{"compound": "Na2Li2SrP2", "space_group": "R-3m", "system": "(11-20) face, t_film = 4.4 Å", "method": "HSE06", "ionization energy [eV]": 3.20}
{"compound": "KLaTa2O6", "space_group": "Fm-3m", "system": "point defect Ca_K, 1 out of 4", "method": "r2SCAN+rVV10+SOC", "density of states within about 0.4 eV of the Fermi level [states/eV per atom]": 0.289}